compound	symmetry	method	lowest optical phonon at the zone centre (negative if imaginary) [cm⁻¹]
RuPt2Te6	C2/m	PET-OMAD-S (machine-learned potential)	48.16